First-principles data

According to DFT (r2SCAN), tetragonal Lu<sub>2</sub>CoGa<sub>8</sub> in P4/mmm, no. 123 has a shear modulus of 52.8 GPa and a Young's modulus of 133 GPa.
According to r²SCAN+rVV10, Ba3Tb2O5Cl2 in I4/mmm has a shear modulus of 34 GPa and a Young's modulus of 89 GPa.
According to DFT-PBE, orthorhombic Sc<sub>2</sub>Ni<sub>3</sub>B<sub>6</sub> in Cmmm, no. 65 has a shear modulus of 136 GPa and a Young's modulus of 332 GPa.
At the DFT-PBE level, orthorhombic TaWB<sub>2</sub> in Amm2, no. 38 shows a shear modulus of 200.3 GPa and a Young's modulus of 496 GPa.